## Ba2H3Br (No. 164), shear strain of +4.5% between the [11-20] and [1-100] directions
GGA-PBEsol results
total energy per atom referenced to zero strain: 2.937 meV per atom
stress in shear: 1.007 GPa

## ScSeF (C2/m), +1.5% biaxial strain in the (001) plane
r²SCAN+D3(BJ) results
remark: without LO-TO splitting
ω_max(Γ): 383 cm^-1

## Sn5Ag (No. 65)
GGA-PBEsol results
Debye temperature (elastic): 108.0 K

## WTaCN (No. 187)
HSE results
near-Fermi-level density of states (DOS, window half-width ≈ 0.2 eV): 0.111 states/eV per atom

## Cu3Ni (No. 221), lattice parameters set to NiPt3 values
r²SCAN+SOC results
highest spin magnetic moment among all atomic sites: 0.021 Bohr magnetons

## Zn2Pd2La4BC (No. 139)
TM results
volume: 22.6 Å³/atom

## zinc blende beryllium sulfide (No. 216)
HSE03 results
calculated minimum direct energy gap: 6.609 eV

## YScAs2O8 (I-4m2)
MACE-MPA-0 (machine-learned potential) results
C44: 62.93 GPa
νH: 0.307
speed of sound (longitudinal, polycrystalline): 6.920 km s⁻¹
speed of sound (shear waves, polycrystal): 3.654 km s⁻¹
Debye temperature (elastic): 518.1 K

## ordered Cd0.5Zn0.5In2O4 (No. 160), +1.6% (0001) biaxial strain
GGA-PBEsol results
volume: 13.4 Å³/atom

## PtLa2Ba (No. 160)
BEEF-vdW results
volume: 41.2 Å³/atom

## Tl2Ba3O5Se (No. 123)
SevenNet-0 (machine-learned potential) results
formation energy per atom: -1.67 eV/atom

## V6Pb2BaO18 (No. 5)
MACE-MPA-0 (machine-learned potential) results
volume: 16.2 Å³/atom